DFT results

At the HSE06 hybrid DFT level, ordered Sc0.6Al0.4N (Immm) shows a calculated min. direct gap of 2.255 eV.